Computed values

Calculations on Ag2TaVO6 [Pmc21] with r2SCAN yield a volume of 12 Å³ per atom.
With r2SCAN, we obtain for YScAl [Pnma] a volume of 24 Å³ per atom.